DFT results

r2SCAN+rVV10 gives K₄Y₃ScS₈ (space group R-3m) a ⟨V_Bader⟩(K) of 20.5 Å³, a ⟨V_Bader⟩(Y) of 14.4 Å³, a ⟨V_Bader⟩(Sc) of 10.6 Å³ and a ⟨V_Bader⟩(S) of 32.7 Å³.